Calculated properties

* V6IrCo (I4/mmm): DFT-PBEsol lattice constant a 4.143 Å, lattice constant c 11.80 Å, density 9.132 g/cm³, mean distance to the nearest neighbour 2.527 Å
* Zr4FeIr3 (I4/mmm): DFT-PBEsol lowest optical phonon at the zone centre (negative if imaginary) 65.54 cm⁻¹
* cubic Zn$_{6}$Fe (Fm$\bar{3}$m): DFT (LDA) (remark: doubtful) largest spin moment on one atom 0.903 μB
* trigonal AgScS$_{2}$ (P3m1): AM05 calculated band gap 1.47 eV